Computed values

formula & system & theory & remark & Rice-Wang change in the work of separation per solute atom (negative if embrittling) (solute at its most stable site on either fracture surface) [eV] & change in the work of separation per area (solute at its most stable site on either fracture surface) [J/m²] \\
\hline
bcc Mo bicrystal with Au at its Σ3 (110) twist boundary & one impurity atom per 0.84 nm² & r2SCAN meta-GGA & only its sign was checked against measurements & -1.28 & -0.24 \\